HSE06 on r2SCAN geometries run on InGaZnO4 in the amorphous phase, O atom (bonded to 2 In and 2 Zn; 3.18 Å from the defect) at an O vacancy (charge 0; the missing O was bonded to 1 In, 1 Ga and 2 Zn; nearest metals Ga at 1.5 Å, Zn at 1.7 Å, In at 2.3 Å, Zn at 2.6 Å and Zn at 3.3 Å) (remark: such values missed their lab check; a learned potential made the glass; the sign means little, as η is near 1) finished: quadrupole coupling C_Q of ¹⁷O = -2.07 MHz
r2SCAN+rVV10 run on otherwise H-covered Ge(001)-2×1, reaction PH3(g) → PH2* + H* (dissociative adsorption; PH2 goes to the Ge atom and H to the Sn atom) at the two atoms of one dimer (bare Ge and bare Sn), 2.56 nm² cell (remark: not checked against measurements) finished: adsorption energy before reaction (negative if bound) = -1.02 eV, reaction energy (from the separated reactants to the product) = -1.35 eV
r2SCAN+rVV10 run on OH-terminated amorphous SiO2 (4.1 OH nm⁻²), reaction Ru(acac)2(CO)2 → Ru(acac)2(CO)* + CO (Ru(acac)2(CO)2 = bis(acetylacetonato)dicarbonylruthenium) at a full inhibitor layer of bis(dimethylamino)dimethylsilane (bound by SiMe2(NMe2)2 + H* → SiC4H12N* + C2H7N; 2.1 per nm²), 1.45 nm² supercell (remark: not checked against measurements; one patch of a glass that a learned potential made; the slab has a lower form) finished: transition-state energy (relative to the separated reactants) = 1.60 eV, activation barrier (from the adsorbed state) = 2.40 eV, shift of the transition-state energy by the inhibitor (inhibited less uninhibited surface, each at its best site) = 0.79 eV, reaction energy (from the separated reactants to the adsorbed products) = 1.35 eV, reaction energy (from the separated reactants to the separated products) = 1.32 eV
PBE0-D3(BJ)//ωB97X-D3(BJ) run on gas-phase dissociative ionization e⁻ + BCl2(NHMe) → BCl(NHMe)⁺ + Cl + 2 e⁻ (remark: not checked against measurements) finished: thermochemical threshold energy at 0 K = 11.81 eV
ωB97X-D3(BJ) run on gas-phase insertion reaction of SiF2 with AlH(CH3)2 giving AlH(SiF2CH3)(CH3) finished: reaction entropy at 298 K and 1 bar = -149.4 J/(mol K), zero-point contribution to the reaction enthalpy = 10.1 kJ/mol
optB88-vdW//rev-vdW-DF2 run on Ru(acac)(CO) adsorbed on the Ru(10-11) surface, acac: acetylacetonate (remark: the same calculation in rev-vdW-DF2 missed its lab check) finished: formation energy (against Ru(s), CH4(g), H2O(g) and H2(g)) = 4.46 eV
r2SCAN + a Boltzmann size-effect model run on B2 ScAg (Pm-3m, cubic), (001) single crystal, in-plane transport perpendicular to [100], fully diffuse surface scattering (p = 0) (remark: not checked against measurements; its bulk resistivity comes from a calculation that missed its lab check) finished: square-wire resistivity at 295 K (5 nm wide) = 29.7 μΩ cm, square-wire resistivity at 295 K (10 nm wide) = 24.4 μΩ cm, square-wire resistivity at 295 K (20 nm wide) = 21.7 μΩ cm
HSE06 run on monoclinic HfO2, Hf-vacancy-assisted migration of Hf-site Si, path: the lowest for long-range travel along one line, charge -4 (remark: a rival form or path lies close; not checked against measurements) finished: lowest principal value of the saddle's elastic dipole less the ground state's orientation average (positive if it expands the crystal) = -30.4 eV, middle principal value of the saddle's elastic dipole less the ground state's orientation average (positive if it expands the crystal) = -16.1 eV, highest principal value of the saddle's elastic dipole less the ground state's orientation average (positive if it expands the crystal) = 1.7 eV